RPBE//rev-vdW-DF2 gives deposition of solid Ru from gaseous Ru(PF3)5 and N2O by Ru(PF3)5 + 5 N2O → Ru + 5 POF3 + 5 N2, with all other species gaseous (remark: this method missed its lab check, putting depositions too far uphill) an electronic reaction energy ΔEr of -13.24 eV, a Gibbs free energy change at 200 °C for gaseous reactants and products each at 1 bar of -16.27 eV, a Gibbs free energy change at 300 °C for gaseous reactants and products each at 1 bar of -16.84 eV and a Gibbs free energy change at 400 °C for gaseous reactants and products each at 1 bar of -17.40 eV.
r2SCAN+rVV10//rev-vdW-DF2 predicts that the reaction MoOCl4(g) + 6 SiHCl3(g) + H2(g) → MoSi2(s) + 4 SiCl4(g) + 6 HCl(g) + H2O(g) (remark: this method missed its lab check, putting depositions too far uphill) has an electronic reaction energy ΔEr of 0.77 eV, a Gibbs free energy change at 200 °C for gaseous reactants and products each at 1 bar of -0.65 eV, a Gibbs free energy change at 300 °C for gaseous reactants and products each at 1 bar of -0.96 eV and a Gibbs free energy change at 400 °C for gaseous reactants and products each at 1 bar of -1.26 eV.
rev-vdW-DF2 gives the reaction Mo(N(CH3)2)4(g) + 7/4 CH3OH(g) → Mo(s) + HN(CH3)2(g) + 7/4 CO(g) + 3/2 N2(g) + 6 CH4(g) (remark: this method missed its lab check, putting depositions too far uphill) an electronic reaction energy ΔEr of -2.02 eV, a Gibbs free energy change at 200 °C for gaseous reactants and products each at 1 bar of -7.61 eV, a Gibbs free energy change at 300 °C for gaseous reactants and products each at 1 bar of -8.64 eV and a Gibbs free energy change at 400 °C for gaseous reactants and products each at 1 bar of -9.66 eV.
rev-vdW-DF2 gives the reaction Ir(acac)(CO)2(g) + 9/2 CH3OH(g) → Ir(s) + 4 CH3CHO(g) + 7/2 HCHO(g) + H2O(g) (acac: acetylacetonate) (remark: this method missed its lab check, putting depositions too far uphill) an electronic reaction energy ΔEr of 3.36 eV, a Gibbs free energy change at 200 °C for gaseous reactants and products each at 1 bar of 0.51 eV, a Gibbs free energy change at 300 °C for gaseous reactants and products each at 1 bar of 0.04 eV and a Gibbs free energy change at 400 °C for gaseous reactants and products each at 1 bar of -0.44 eV.
optB88-vdW//rev-vdW-DF2 predicts that the reaction (CH3)2NNH2(g) → N2(g) + 2 CH4(g) (remark: not checked against measurements) has an electronic reaction energy ΔEr of -1.83 eV, a Gibbs free energy change at 200 °C for gaseous reactants and products each at 1 bar of -3.38 eV, a Gibbs free energy change at 300 °C for gaseous reactants and products each at 1 bar of -3.66 eV and a Gibbs free energy change at 400 °C for gaseous reactants and products each at 1 bar of -3.94 eV.
r2SCAN+rVV10//rev-vdW-DF2 gives the reaction CoCp(CO)2(g) + Si2H6(g) → CoSi2(s) + 5/2 C2H2(g) + 2 CO(g) + 3 H2(g) (remark: this method missed its lab check, putting depositions too far uphill) an electronic reaction energy ΔEr of 5.44 eV, a Gibbs free energy change at 200 °C for gaseous reactants and products each at 1 bar of 1.50 eV, a Gibbs free energy change at 300 °C for gaseous reactants and products each at 1 bar of 0.77 eV and a Gibbs free energy change at 400 °C for gaseous reactants and products each at 1 bar of 0.03 eV.
rev-vdW-DF2 gives the reaction Cu(acac)2(g) + 8 Al(CH3)2Cl(g) → CuAl2(s) + 2 Al(acac)(CH3)2(g) + 4 Al(CH3)Cl2(g) + 8 CH3(g) (acac: acetylacetonate) (remark: this method missed its lab check, putting depositions too far uphill) an electronic reaction energy ΔEr of 9.38 eV, a Gibbs free energy change at 200 °C for gaseous reactants and products each at 1 bar of 5.95 eV, a Gibbs free energy change at 300 °C for gaseous reactants and products each at 1 bar of 5.38 eV and a Gibbs free energy change at 400 °C for gaseous reactants and products each at 1 bar of 4.80 eV.
optB88-vdW//rev-vdW-DF2 predicts that the reaction Pt(CH3)2(cod)(g) + SiCl4(g) → PtSi(s) + 2 CH2CHCCH(g) + 2 CH3(g) + 4 HCl(g) (cod: 1,5-cyclooctadiene) (remark: this method missed its lab check, putting depositions too far uphill) has an electronic reaction energy ΔEr of 10.45 eV, a Gibbs free energy change at 200 °C for gaseous reactants and products each at 1 bar of 4.73 eV, a Gibbs free energy change at 300 °C for gaseous reactants and products each at 1 bar of 3.72 eV and a Gibbs free energy change at 400 °C for gaseous reactants and products each at 1 bar of 2.70 eV.